KTl₂SnBr₆ (space group P2₁/c, monoclinic) by r²SCAN+rVV10 → field gradient Vzz (K) 1.03 ×10²¹ V/m², field gradient's asymmetry (K) 0.24, quadrupole coupling size (K) 1.50 MHz, highest NQR line (K) 0.756 MHz, field gradient Vzz (Tl) -4.75 ×10²¹ V/m², field gradient's asymmetry (Tl) 0.91
YZn2Ge (space group P4/mmm) by r²SCAN → field gradient Vzz (Ge) 16.1 ×10²¹ V/m², field gradient's asymmetry (Ge) 0.00, quadrupole coupling size (Ge) 76.2 MHz, highest NQR line (Ge) 12.7 MHz